First-principles data

CoS$_2$ in Pa-3 / PBEsol / a: 5.394 Å; vs experiment: a = 5.534 Å (pyrite)